Simulation summary

Calculations on monoclinic Ca4LaO(BO3)3 (lanthanum calcium oxoborate) (Cm, No. 8) with r2SCAN+U ΔSCF, scaled to measurement yield an estimated E_abs (Eu²⁺, lowest 4f→5d) of 2.26 eV.